Computed values

According to PBE, Cs2ZnSn4 (space group Pmmn, #59) has a crystal density of 4.76 g cm⁻³, a decomposition energy (negative if stable) of 9 meV per atom and a cohesive energy Ec of 2.39 eV atom⁻¹.